Simulation summary

Li2CuGeO4 in P4/nmm, no. 129
functional: r²SCAN
net magnetic moment: 0.00 μB/atom

SiO2 in P21, no. 4
functional: r²SCAN
formation energy: -3.01 eV/atom
experimental value: SiO2 (alpha, P3121): formation enthalpy -910.94 kJ/mol (298 K)